Simulation summary

Within PBEsol + Boltzmann transport, bcc Mo(211) roughened by 0.25 monolayer of its own atoms on random lattice sites (mean over 2 configurations, 146 Å² surface unit cell) (remark: the same calculation in r2SCAN missed its lab check) is found to have a drift-momentum loss fraction 1 − p on electron scattering (specular = 0) of 0.755, a (ρ_film − ρ0)·t/2 for a thick film with two identical surfaces, averaged over current directions of 8.41 μΩ cm nm, a Δρ·d per surface, thick-film limit, I ∥ [1-1-1] of 7.49 μΩ cm nm and a Δρ·d per surface, thick-film limit, I ∥ [01-1] of 9.34 μΩ cm nm.